| Crystal | Case | Functional | Remark | Kinetic energy of the scattered H [eV] | Retained energy fraction of reflected H [%] | Angle of reflection θ_r of H relative to the normal [°] | Scattering angle θ of reflected hydrogen (from the direction of incidence) [°] |
|---|---|---|---|---|---|---|---|
| bare (100) face of Si with tilted dimers in p(2×2) periodicity | one impact of a neutral 25 eV H atom, impacting along the normal, in-plane distances 1.79 Å from the uppermost Si and 0.84 Å from an Si 1.4 Å below the top, at 0 K | r2SCAN molecular dynamics | not checked against measurements; the pseudopotentials make the closest collision's repulsion too low; one trajectory, not a mean | 14.71 | 58.8 | 56 | 124 |